- Cd2Zn3Te5 in I-4m2, on the lattice of Mg2Zn3Te5: r2SCAN (remark: without LO-TO splitting) ω<sub>max</sub>(Γ) 193 cm⁻¹
- V5Au in Cmmm: PBEsol (remark: without LO-TO splitting) ω<sub>max</sub>(Γ) 293 cm⁻¹
- K<sub>2</sub>NaNbSe<sub>4</sub> in I-42m: r2SCAN (remark: without LO-TO splitting) ω<sub>max</sub>(Γ) 307 cm⁻¹
- TiGeO<sub>4</sub> in I4<sub>1</sub>/a: PBEsol (remark: without LO-TO splitting) ω<sub>max</sub>(Γ) 786 cm⁻¹
- Cd<sub>2</sub>HgSe<sub>2</sub>Te in P3m1: r2SCAN (remark: without LO-TO splitting) ω<sub>max</sub>(Γ) 177 cm⁻¹
- Ca3CuAl3Si2 in P-62m: PBEsol (remark: without LO-TO splitting) ω<sub>max</sub>(Γ) 308 cm⁻¹
- Sb4AlP4As in I-4m2, on the lattice of In4AlP4As: PET-OMAD-S (machine-learned potential) (remark: without LO-TO splitting) ω<sub>max</sub>(Γ) 493 cm⁻¹
- Zn2SiGePAs3 in P1: PBEsol (remark: without LO-TO splitting) ω<sub>max</sub>(Γ) 441 cm⁻¹
- In<sub>2</sub>SrF<sub>4</sub> in I4/mmm: r2SCAN+rVV10 (remark: without LO-TO splitting) ω<sub>max</sub>(Γ) 353 cm⁻¹
- titanite-type CaGe<sub>2</sub>O<sub>5</sub> in C2/c: rigid-ion Morse (force field) (remark: without LO-TO splitting) ω<sub>max</sub>(Γ) 941 cm⁻¹
- CoSi<sub>2</sub> in I4/mcm, at 3 GPa: r2SCAN (remark: without LO-TO splitting) ω<sub>max</sub>(Γ) 451 cm⁻¹
- In<sub>3</sub>RhGa<sub>2</sub> in Immm, in the unit cell of Mg<sub>3</sub>RhGa<sub>2</sub>: HSE06 (remark: doubtful: it relaxed to a cell whose proportions differ from the given one's by over 8%; without LO-TO splitting) ω<sub>max</sub>(Γ) 228 cm⁻¹
- YTiCu<sub>2</sub> in P4/mmm: PBEsol (remark: without LO-TO splitting) ω<sub>max</sub>(Γ) 212 cm⁻¹
- NiInCu<sub>2</sub> in I-4m2, in the unit cell of NiAgCu<sub>2</sub>: MACE-MPA-0 (machine-learned potential) (remark: without LO-TO splitting) ω<sub>max</sub>(Γ) 227 cm⁻¹
- ordered Zn<sub>2</sub>PI<sub>0.5</sub>Br<sub>0.5</sub> in I-4: PET-OMAD-S (machine-learned potential) (remark: without LO-TO splitting) ω<sub>max</sub>(Γ) 404 cm⁻¹
- Y<sub>3</sub>N<sub>2</sub> in R-3m: HSE06+D3(BJ) (remark: without LO-TO splitting) ω<sub>max</sub>(Γ) 481 cm⁻¹